Computed values

According to LDA, tetragonal (P42/nmc) Hf0.5Zr0.5O2 with Al on 6.25% of the cation sites and compensating vacancies on 1.56% of the O sites (clamped to the polar phase's (001) plane at +1% biaxial strain, in its own lowest orientation, one quasi-random Hf15Zr15Al2O63 cell) (remark: the same calculation in r2SCAN+rVV10 missed its lab check; the tetragonal cell is distorted, and is tetragonal only on average) has an energy relative to the polar Pca21 film of 7.7 meV per formula unit.
According to LDA, calcium-doped HfO2, monoclinic P21/c polymorph, 6.25% cation-site substitution, 3.12% of O sites vacant as compensation (film constrained in plane to the (001) net of the polar phase, biaxially strained by -2%, own lowest-energy orientation, alloy modeled by one Hf30Ca2O62 SQS) (remark: not checked against measurements) has an energy relative to the polar Pca21 film of -14.3 meV per formula unit.
According to PBEsol, charge-compensated Ga-doped tetragonal ZrO2 (P42/nmc) with Ga on 6.25% of cation sites and vacancies on 1.56% of O sites (film constrained in plane to the (111) net of the polar phase, biaxially strained by 0%, own lowest-energy orientation, alloy modeled by one Zr30Ga2O63 SQS) (remark: the same calculation in r2SCAN+rVV10 missed its lab check) has an energy relative to the polar Pca21 film of -1.9 meV per formula unit.
At the r²SCAN+rVV10 level, Be-doped polar orthorhombic HfO2 (Pca2₁) with Be on 3.12% of cation sites and charge-compensating vacancies on 1.56% of O sites (film constrained in plane to the (111) net of the polar phase, biaxially strained by +2%, own lowest-energy orientation, alloy modeled by one Hf31BeO63 SQS) (remark: not checked against measurements) shows an energy relative to the polar Pca21 film of 0.0 meV per formula unit.
According to LDA, monoclinic (P21/c) HfO2 with La on 6.25% of the cation sites and Ta on 6.25% of the cation sites (clamped to the polar phase's (001) plane at -2% biaxial strain, in its own lowest orientation, one quasi-random Hf28La2Ta2O64 cell) (remark: not checked against measurements) has an energy relative to the polar Pca21 film of -15.0 meV per formula unit.
At the LDA level, ZrO2 in the monoclinic P21/c phase (polar-phase (101) in-plane lattice, ε_∥ = +3%, this phase in its lowest-energy epitaxial orientation) (remark: not checked against measurements) shows an energy relative to the polar Pca21 film of -55.7 meV per formula unit.
According to r²SCAN, HfO2 + 6.25 at.% Lu (cation basis), orthorhombic Pbca, antipolar, with 1.56% of O sites empty to balance the dopant charge (film constrained in plane to the (111) net of the polar phase, biaxially strained by +2%, own lowest-energy orientation, alloy modeled by one Hf30Lu2O63 SQS) (remark: not checked against measurements) has an energy relative to the polar Pca21 film of -6.6 meV per formula unit.
According to LDA, In-doped polar orthorhombic HfO2 (Pca2₁) with In on 6.25% of cation sites and charge-compensating vacancies on 1.56% of O sites (film constrained in plane to the (001) net of the polar phase, biaxially strained by 0%, own lowest-energy orientation, alloy modeled by one Hf30In2O63 SQS) (remark: not checked against measurements) has an energy relative to the polar Pca21 film of 0.0 meV per formula unit.
According to HSE06 on r²SCAN+rVV10 geometries, tetragonal (P42/nmc) ZrO2 with In on 6.25% of the cation sites and compensating vacancies on 1.56% of the O sites (clamped to the polar phase's (111) plane at -2% biaxial strain, in its own lowest orientation, one quasi-random Zr30In2O63 cell) (remark: the same calculation in r2SCAN+rVV10 missed its lab check) has an energy relative to the polar Pca21 film of -3.9 meV per formula unit.
At the LDA level, baddeleyite-type (P21/c) ZrO2 with 1.56% of O sites left empty and no charge compensation of the vacancies (pseudomorphic to the polar phase's (111) plane biaxially strained by 0%, adopting its own minimum-energy orientation, Zr32O63 cell) (remark: not checked against measurements; the monoclinic phase is strongly distorted) shows an energy relative to the polar Pca21 film of 61.5 meV per formula unit.
At the LDA level, charge-compensated Sr-doped tetragonal Hf0.5Zr0.5O2 (P42/nmc) with Sr on 3.12% of cation sites and vacancies on 1.56% of O sites (film constrained in plane to the (001) net of the polar phase, biaxially strained by 0%, own lowest-energy orientation, alloy modeled by one Zr16Hf15SrO63 SQS) (remark: the same calculation in r2SCAN+rVV10 missed its lab check; the tetragonal cell is distorted, and is tetragonal only on average) shows an energy relative to the polar Pca21 film of 33.2 meV per formula unit.
According to HSE06 on r²SCAN+rVV10 geometries, charge-compensated Y-doped tetragonal Hf0.5Zr0.5O2 (P42/nmc) with Y on 12.5% of cation sites and vacancies on 3.12% of O sites (film constrained in plane to the (001) net of the polar phase, biaxially strained by +2%, own lowest-energy orientation, alloy modeled by one Hf14Zr14Y4O62 SQS) (remark: the same calculation in r2SCAN+rVV10 missed its lab check; the tetragonal cell is distorted, and is tetragonal only on average) has an energy relative to the polar Pca21 film of 12.4 meV per formula unit.
According to PBEsol, Gd-doped polar orthorhombic Hf0.5Zr0.5O2 (Pca2₁) with Gd on 12.5% of cation sites and charge-compensating vacancies on 3.12% of O sites (film constrained in plane to the (001) net of the polar phase, biaxially strained by 0%, own lowest-energy orientation, alloy modeled by one Hf14Zr14Gd4O62 SQS) (remark: not checked against measurements) has an energy relative to the polar Pca21 film of 0.0 meV per formula unit.
According to r²SCAN, monoclinic (P21/c) HfO2 with uncompensated vacancies on 3.12% of the O sites (clamped to the polar phase's (001) plane at -2% biaxial strain, in its own lowest orientation, Hf32O62 cell) (remark: not checked against measurements) has an energy relative to the polar Pca21 film of -45.0 meV per formula unit.
At the HSE06 on r²SCAN+rVV10 geometries level, tetragonal (P42/nmc) Hf0.5Zr0.5O2 with Al on 12.5% of the cation sites and compensating vacancies on 3.12% of the O sites (clamped to the polar phase's (111) plane at 0% biaxial strain, in its own lowest orientation, one quasi-random Hf14Zr14Al4O62 cell) (remark: the same calculation in r2SCAN+rVV10 missed its lab check; the polar phase is strongly distorted; a more distorted form of the stress-free polar phase is lower; the tetragonal cell is distorted, and is tetragonal only on average) shows an energy relative to the polar Pca21 film of -56.6 meV per formula unit.
At the r²SCAN+rVV10 level, polar orthorhombic (Pca21) HfO2 with N on 3.12% of the anion sites and compensating vacancies on 1.56% of the O sites (clamped to the polar phase's (111) plane at +2% biaxial strain, in its own lowest orientation, Hf32O61N2 cell) (remark: not checked against measurements) shows an energy relative to the polar Pca21 film of 0.0 meV per formula unit.
At the r²SCAN+rVV10 level, La-doped polar orthorhombic HfO2 (Pca2₁) with La on 6.25% of cation sites and charge-compensating vacancies on 1.56% of O sites (film constrained in plane to the (111) net of the polar phase, biaxially strained by -2%, own lowest-energy orientation, alloy modeled by one Hf30La2O63 SQS) (remark: not checked against measurements) shows an energy relative to the polar Pca21 film of -0.4 meV per formula unit.
At the LDA level, Gd-doped polar orthorhombic HfO2 (Pca2₁) with Gd on 6.25% of cation sites and charge-compensating vacancies on 1.56% of O sites (film constrained in plane to the (111) net of the polar phase, biaxially strained by 0%, own lowest-energy orientation, alloy modeled by one Hf30Gd2O63 SQS) (remark: not checked against measurements) shows an energy relative to the polar Pca21 film of 0.0 meV per formula unit.
According to r²SCAN, tetragonal (P42/nmc) HfO2 with Ba on 6.25% of the cation sites and compensating vacancies on 3.12% of the O sites (clamped to the polar phase's (111) plane at +2% biaxial strain, in its own lowest orientation, one quasi-random Hf30Ba2O62 cell) (remark: the same calculation in r2SCAN+rVV10 missed its lab check; the tetragonal cell is distorted, and is tetragonal only on average) has an energy relative to the polar Pca21 film of 10.5 meV per formula unit.
According to LDA, antipolar orthorhombic Pbca Hf0.5Zr0.5O2 (film constrained in plane to the (011) net of the polar phase, biaxially strained by +1%, own lowest-energy orientation, alloy modeled by one Hf16Zr16O64 SQS) (remark: not checked against measurements) has an energy relative to the polar Pca21 film of -12.5 meV per formula unit.
At the r²SCAN level, HfO2 in the antipolar Pbca structure with a cation-site Ce doping level of 6.25% (film constrained in plane to the (001) net of the polar phase, biaxially strained by +1%, own lowest-energy orientation, alloy modeled by one Hf30Ce2O64 SQS) (remark: not checked against measurements) shows an energy relative to the polar Pca21 film of -11.8 meV per formula unit.
According to r²SCAN+rVV10, antipolar orthorhombic (Pbca) ZrO2 with Zn on 3.12% of the cation sites and compensating vacancies on 1.56% of the O sites (clamped to the polar phase's (001) plane at -2% biaxial strain, in its own lowest orientation, one quasi-random Zr31ZnO63 cell) (remark: not checked against measurements) has an energy relative to the polar Pca21 film of -39.5 meV per formula unit.
At the r²SCAN level, the tetragonal polymorph of Hf0.5Zr0.5O2 (P42/nmc) with tin replacing 6.25% of the host cations (film constrained in plane to the (111) net of the polar phase, biaxially strained by +2%, own lowest-energy orientation, alloy modeled by one Hf15Zr15Sn2O64 SQS) (remark: the same calculation in r2SCAN+rVV10 missed its lab check; the tetragonal cell is distorted, and is tetragonal only on average) shows an energy relative to the polar Pca21 film of 23.2 meV per formula unit.
According to HSE06 on r²SCAN+rVV10 geometries, monoclinic (P21/c) HfO2 with Gd on 12.5% of the cation sites and compensating vacancies on 3.12% of the O sites (clamped to the polar phase's (001) plane at 0% biaxial strain, in its own lowest orientation, one quasi-random Hf28Gd4O62 cell) (remark: not checked against measurements) has an energy relative to the polar Pca21 film of -27.2 meV per formula unit.